Calculated properties

compound; system; functional; remark; result
a free-standing (010) film of 6 cation layers cut from monoclinic (P21/c) Hf0.5Zr0.5O2; Hf and Zr in alternate planes, 1×2 cell, bare; r²SCAN+rVV10; not checked against measurements; "CN_eff (cation layer 1 from the surface, two-face average) 5.25; CN_eff (cation layer 2 from the surface, two-face average) 6.5; CN_eff (cation layer 3 from the surface, two-face average) 6.55"
substrate-free film of 10 cation planes cut parallel to (110) from a halite-type MgO crystal (Fm-3m); 2×2 cell, with 1 × (O replaced by 2 F) on each face per 50 Å² cell; r²SCAN+rVV10; not checked against measurements; "CN_eff (cation layer 1 from the surface, two-face average) 4.1; CN_eff (cation layer 2 from the surface, two-face average) 5.9; CN_eff (cation layer 3 from the surface, two-face average) 6.0; CN_eff (cation layer 4 from the surface, two-face average) 6.0; CN_eff (cation layer 5 from the surface, two-face average) 6.0"
unsupported 6-cation-layer (010) slab cleaved from ferroelectric o-ZrO2 (Pca21); polar axis along c, in-plane lattice parameters relaxed, areas refer to the as-cut cell, clean surfaces; r²SCAN+rVV10; not checked against measurements; "CN_eff (cation layer 1 from the surface, two-face average) 5.4; CN_eff (cation layer 2 from the surface, two-face average) 6.8; CN_eff (cation layer 3 from the surface, two-face average) 6.8"
unsupported 6-cation-layer (001) slab cleaved from ferroelectric o-HfO2 (Pca21); polar along c, each face with 2 NH in place of 2 O per 26 Å² surface cell, polarity labels refer to the as-cut slab; r²SCAN+rVV10; "not checked against measurements; the film left that phase as it relaxed, and what it became depends on the search"; "effective CN in cation plane 1, counted from the surface toward which the polarization points 4.8; effective CN in cation plane 2, counted from the surface toward which the polarization points 6.7; effective CN in cation plane 3, counted from the surface toward which the polarization points 6.7; effective CN in cation plane 4, counted from the surface toward which the polarization points 6.7; effective CN in cation plane 5, counted from the surface toward which the polarization points 6.7; effective CN in cation plane 6, counted from the surface toward which the polarization points 4.8"
unsupported w-GaN(0001) film (P6_3mc, 4 cation layers); bare, faces named by its polarization as cut; r²SCAN+rVV10; "not checked against measurements; the film left that phase as it relaxed, and what it became depends on the search"; "effective CN in cation plane 1, counted from the surface toward which the polarization points 3.0; effective CN in cation plane 2, counted from the surface toward which the polarization points 3.0; effective CN in cation plane 3, counted from the surface toward which the polarization points 3.0; effective CN in cation plane 4, counted from the surface toward which the polarization points 3.0"
a free-standing (001) film of 6 cation layers cut from β (C2/m) Ga2O3; indexed on a 12.2 × 3.0 × 5.8 Å cell, 2×1 cell, with 2 HCl taken up on each face per 37 Å² cell; r²SCAN+rVV10; not checked against measurements; "CN_eff (cation layer 1 from the surface, two-face average) 4.8; CN_eff (cation layer 2 from the surface, two-face average) 4.9; CN_eff (cation layer 3 from the surface, two-face average) 4.9"
a free-standing (101) film of 6 cation layers cut from rutile (P42/mnm) TiO2; 2×1 cell, with 1 H2O taken up on each face per 50 Å² cell; r²SCAN+rVV10; not checked against measurements; "CN_eff (cation layer 1 from the surface, two-face average) 4.5; CN_eff (cation layer 2 from the surface, two-face average) 5.7; CN_eff (cation layer 3 from the surface, two-face average) 5.9"
freestanding corundum-type Al2O3 (α phase, R-3c) nanosheet with (01-12) faces and a thickness of 8 cation layers; hkl for a 4.8 × 4.8 × 13.0 Å cell, 1 O_ads (peroxo) per 24 Å² cell per side; r²SCAN+rVV10; not checked against measurements; "CN_eff (cation layer 1 from the surface, two-face average) 5.2; CN_eff (cation layer 2 from the surface, two-face average) 5.7; CN_eff (cation layer 3 from the surface, two-face average) 5.8; CN_eff (cation layer 4 from the surface, two-face average) 5.8"